DFT results

* IrSi in Pnma, no. 62, point defect He<sub>i</sub>, most stable site, He next to 4 Si and 5 Ir: r2SCAN meta-GGA shortest He-Si interatomic distance 2.07 angstrom, shortest He-Ir interatomic distance 2.47 angstrom, He offset from the nearest ideal Si position 1.93 angstrom